LAK on r²SCAN geometries gives a Ga atom (bonded to 4 O; 3.28 Å from the defect) at an O vacancy holding two H (charge +2; as one H on metal and a hydroxyl; the missing O was bonded to 1 In, 1 Ga and 1 Zn; nearest metals Zn at 1.9 Å, In at 2.1 Å, Ga at 2.7 Å, Zn at 3.4 Å and Zn at 3.4 Å) in low-density amorphous structure of InGaZnO4 at 5.53 grams per cubic centimetre (remark: such values missed their lab check; a learned potential made the glass) a ⁷¹Ga QCC (C_Q) of 16.5 MHz.